Simulation summary

Crystal, Space group, Method, Remark, ΔE vs. P2/m order [meV atom⁻¹]
MgZn2O3, P21/m, HSEsol, doubtful: it includes the strain energy of another functional's geometry, 0.616
Pt2SSe3, P21/m, r2SCAN+D3(BJ), -, -0.826
Sc3InN4, P21/m, DFT-LDA, doubtful: it includes the strain energy of another functional's geometry, -7.021
TaNbW2, Pm, PET-MAD-S 1.6 (machine-learned potential), -, 2.340